the step c-[CH₂CH₂CHCHCH](ad) → CpH(ad) + H(ad) on the (0001) facet of Ru was studied in harmonic transition-state theory on RPBE//rev-vdW-DF2, where its decadic logarithm of the forward rate coefficient in s⁻¹ at 200 °C equals 10.0, its decadic logarithm of the forward rate coefficient in s⁻¹ at 300 °C equals 10.6, its decadic logarithm of the forward rate coefficient in s⁻¹ at 400 °C equals 11.0 and its base-10 logarithm of the per-site reverse rate constant in s⁻¹ at 300 °C and unit coverages equals 6.5.
the reaction Mo((CH3)3CN)2(C2H4)Cl* → Mo((CH3)3CN)2Cl* + C2H4* on Mo(110) was studied in harmonic transition-state theory on rev-vdW-DF2 (remark: this method missed its lab check on barriers), where its decadic logarithm of the forward rate coefficient in s⁻¹ at 200 °C equals 11.1, its decadic logarithm of the forward rate coefficient in s⁻¹ at 300 °C equals 11.5, its decadic logarithm of the forward rate coefficient in s⁻¹ at 400 °C equals 11.8 and its base-10 logarithm of the per-site reverse rate constant in s⁻¹ at 300 °C and unit coverages equals 8.3.
Within harmonic transition-state theory on r2SCAN+rVV10//rev-vdW-DF2, breakdown of CHCHCHCHC already adsorbed on Al/Ir-terminated IrAl(110) into CHCHCHC* and CH* (remark: the same calculation in rev-vdW-DF2 missed its lab check on barriers) is found to have a decadic logarithm of the forward rate coefficient in s⁻¹ at 200 °C of 0.8, a decadic logarithm of the forward rate coefficient in s⁻¹ at 300 °C of 3.0, a decadic logarithm of the forward rate coefficient in s⁻¹ at 400 °C of 4.6 and a base-10 logarithm of the per-site reverse rate constant in s⁻¹ at 300 °C and unit coverages of 3.7.
the reaction Ir(acac)3* → Ir(acac)2* + acac* on Ir(111) precovered with 3.7 NH per nm² (1.61 nm² cell, acac: acetylacetonate) was studied in harmonic transition-state theory on optB88-vdW//rev-vdW-DF2 (remark: the same calculation in rev-vdW-DF2 missed its lab check on clean surfaces' barriers; the search may have missed a lower arrangement of the layer; may be too fast, as any rise to the separated fragments isn't counted), where its decadic logarithm of the forward rate coefficient in s⁻¹ at 200 °C equals -7.1, its decadic logarithm of the forward rate coefficient in s⁻¹ at 300 °C equals -4.2, its decadic logarithm of the forward rate coefficient in s⁻¹ at 400 °C equals -2.0 and its log10 of the unblocked reaction probability per gas-surface encounter at 300 °C (no blocking by the layer) equals -10.8.
the reaction Rh(acac)(cod)* → Rh(acac)* + cod* on Rh(211) (acac: acetylacetonate, cod: 1,5-cyclooctadiene) was studied in harmonic transition-state theory on r2SCAN+rVV10//rev-vdW-DF2 (remark: the same calculation in rev-vdW-DF2 missed its lab check on barriers; only an estimate, as no saddle converged; the slab's lower magnetic state isn't used), where its decadic logarithm of the forward rate coefficient in s⁻¹ at 200 °C equals 0.8, its decadic logarithm of the forward rate coefficient in s⁻¹ at 300 °C equals 3.2, its decadic logarithm of the forward rate coefficient in s⁻¹ at 400 °C equals 5.0, its base-10 logarithm of the per-site reverse rate constant in s⁻¹ at 300 °C and unit coverages equals -8.4 and its log10 γ at 300 °C, γ = reaction probability per gas-surface collision equals 0.0.
the transfer of a single bromine atom from adsorbed Al(N(CH₃)₂)Br₂ to the aluminum-terminated Al₃Ta(110) surface leaving adsorbed Al(N(CH₃)₂)Br was studied in harmonic transition-state theory on r2SCAN+rVV10//rev-vdW-DF2 (remark: the same calculation in rev-vdW-DF2 missed its lab check on barriers), where its decadic logarithm of the forward rate coefficient in s⁻¹ at 200 °C equals 6.7, its decadic logarithm of the forward rate coefficient in s⁻¹ at 300 °C equals 7.8, its decadic logarithm of the forward rate coefficient in s⁻¹ at 400 °C equals 8.5, its base-10 logarithm of the per-site reverse rate constant in s⁻¹ at 300 °C and unit coverages equals 11.2 and its log10 γ at 300 °C, γ = reaction probability per gas-surface collision equals 0.0.